First-principles data

Crystal  Case  Functional  Remark  ⟨d⟩ of the stretching bonds [Å]
a-SiO2 (4.1 OH/nm²)  band of the Si-O stretch of OH bonded to Si (mixed with the bend of OH bonded to Si; motion of the slab's own bonds; the higher in wavenumber of 2 such; one mode per cell) at the reacting site before the step O-H* + SiMe3(NEt2) → O-SiMe2(NEt2)* + CH4, cell area 1.5 nm²  rev-vdW-DF2  one small patch, and a learned potential made the glass  1.607